Calculated properties

HfCu<sub>4</sub>ZnAl<sub>2</sub> in R-3m by r²SCAN → mean Bader charge (Hf) 1.52 e, mean Bader charge (Cu) -1.09 e, mean Bader charge (Zn) 0.16 e, mean Bader charge (Al) 1.35 e
Ca<sub>3</sub>Ga<sub>11</sub> in Immm by r²SCAN → mean Bader charge (Ca) 1.36 e, mean Bader charge (Ga) -0.37 e
HgAuO<sub>2</sub> in P-1 by r²SCAN → mean Bader charge (Hg) 1.00 e, mean Bader charge (Au) 0.81 e, mean Bader charge (O) -0.91 e
Ni<sub>4</sub>Rh<sub>3</sub>Ir<sub>4</sub> in Immm by r²SCAN → mean Bader charge (Ni) 0.23 e, mean Bader charge (Rh) -0.05 e, mean Bader charge (Ir) -0.20 e
Ba<sub>3</sub>Ir<sub>4</sub>Ge<sub>16</sub> in I4/mmm by r²SCAN → mean Bader charge (Ba) 1.29 e, mean Bader charge (Ir) -1.07 e, mean Bader charge (Ge) 0.03 e
Mg2MnPt9 in P4/mmm by r²SCAN → mean Bader charge (Mg) 1.66 e, mean Bader charge (Mn) 1.13 e, mean Bader charge (Pt) -0.49 e
Y<sub>4</sub>MgRu<sub>2</sub>Zn in R-3m by r²SCAN → mean Bader charge (Y) 1.42 e, mean Bader charge (Mg) 1.06 e, mean Bader charge (Ru) -2.82 e, mean Bader charge (Zn) -1.09 e
La<sub>4</sub>AsSe<sub>3</sub> in Cmmm by r²SCAN+rVV10 → mean Bader charge (La) 1.58 e, mean Bader charge (As) -1.83 e, mean Bader charge (Se) -1.49 e
SrZrSb in P4/nmm by r²SCAN+rVV10 → mean Bader charge (Sr) 1.30 e, mean Bader charge (Zr) 0.62 e, mean Bader charge (Sb) -1.92 e
La<sub>6</sub>Ir<sub>2</sub>PtN in P2<sub>1</sub>/c by r²SCAN → mean Bader charge (La) 1.31 e, mean Bader charge (Ir) -2.18 e, mean Bader charge (Pt) -1.71 e, mean Bader charge (N) -1.81 e
Mg<sub>6</sub>In<sub>5</sub>Al in Immm by r²SCAN → mean Bader charge (Mg) 1.44 e, mean Bader charge (In) -1.49 e, mean Bader charge (Al) -1.19 e
Na2MgMnCl6 in R3 by r²SCAN+U → mean Bader charge (Na) 0.89 e, mean Bader charge (Mg) 1.75 e, mean Bader charge (Mn) 1.48 e, mean Bader charge (Cl) -0.83 e